Simulation summary

Sc5Al3 (C2/m) / HSE06 / average DOS within approximately ±0.4 eV of the Fermi level: 0.656 states/eV per atom